DFT results

heavily doped InSb (F-43m) with 6.25% substitution of Sb by Bi ([Bi] = 9.0×10²⁰ cm⁻³), periodic array of neutral dopants, at the undoped r2SCAN+rVV10 lattice, no spin-orbit coupling | LAK on r²SCAN geometries (remark: not checked against measurements) | cell volume times rms matrix element of the dopant potential between conduction states separated by 0.96 Å⁻¹ and lying 0.72 eV from the band edge 33 eV Å³
2H-CdSe (P6₃mc) with Al substituting for 2.78% of the Cd, 4.9×10²⁰ cm⁻³, periodic array of neutral dopants, at the undoped r2SCAN+rVV10 lattice, no spin-orbit coupling | r²SCAN (remark: not checked against measurements) | cell volume times rms matrix element of the dopant potential between conduction states separated by 0.45 Å⁻¹ and lying 0.98 eV from the band edge 64 eV Å³
P-4m2 Si3Ge with 3.8×10²⁰ Te atoms/cm³ occupying 3.12% of the Ge positions, ordered alloy, periodic array of neutral dopants, at the undoped r2SCAN lattice, no spin-orbit coupling | HSE06 on r²SCAN geometries (remark: not checked against measurements) | cell volume times rms matrix element of the dopant potential between conduction states separated by 0.57 Å⁻¹ and lying 0.21 eV from the band edge 83 eV Å³
P63mc 4H-SiC with 0.781% substitution of C by Sb (3.8×10²⁰ cm⁻³), periodic array of neutral dopants, site beside 4 Si (hexagonal), at the undoped r2SCAN lattice, site symmetry 3m, no spin-orbit coupling | TASK on r²SCAN geometries (remark: not checked against measurements; another form is close in energy, and other methods may prefer it) | cell volume times rms matrix element of the dopant potential between conduction states separated by 1.18 Å⁻¹ and lying 0.00 eV from the band edge 240 eV Å³
Zn2SnO4 (P4122) with Sb on 12.5% of the Sn sites (1.5×10²¹ cm⁻³), periodic array of neutral dopants, at the undoped r2SCAN lattice, no spin-orbit coupling | r²SCAN (remark: not checked against measurements) | cell volume times rms matrix element of the dopant potential between conduction states separated by 0.81 Å⁻¹ and lying 1.69 eV from the band edge 66 eV Å³
GaN (space group P6_3mc) doped with 6.1×10²⁰ cm⁻³ of As replacing 1.39% of the N atoms, periodic array of neutral dopants, at the undoped r2SCAN lattice, no spin-orbit coupling | r²SCAN (remark: not checked against measurements) | cell volume times rms matrix element of the dopant potential between conduction states separated by 0.40 Å⁻¹ and lying 0.65 eV from the band edge 28 eV Å³